Calculated properties

According to r2SCAN+rVV10, the band of the twist of SiH2 bonded to Cl and O (mixed with the bend of OH bonded to two Al; one mode per cell) at the reacting site after the step O-H* + SiH2Cl2 → O-SiH2Cl* + HCl on hydroxylated α-Al2O3(0001), with 15.3 bridging OH per nm² (1.4 nm² cell) (remark: such values missed their lab check in r2SCAN+rVV10; the product may have lower forms) has a harmonic wavenumber of 833 cm-1.